DFT results

Calculations on the GaTi3N2 (10-10) surface (P6_3/mmc, No. 194) with the study of adsorption in HSE06+D4 (starting from r2SCAN's structures) yield an adsorption energy of H by HSE06+D4 of -0.64 eV.
With the study of adsorption in HSE06+D4 (starting from r2SCAN+rVV10's structures), we obtain for the (0001) surface of Cs2HfF6 (P-3m1) an adsorption energy of H by HSE06+D4 of 2.23 eV.